Computed values

| formula | space group | case | method | result |
|---|---|---|---|---|
| ordered Ba$_{0.5}$Ca$_{0.5}$Ag$_{2}$GeS$_{4}$ | P222, #16 | - | r²SCAN | volume per atom 23 Å³ per atom |
| Mg$_{6}$GeO$_{8}$ | Fm$\bar{3}$m, #225 | -0.8% equibiaxial strain in (001) | r²SCAN | effective mass of electrons 0.38 m₀ |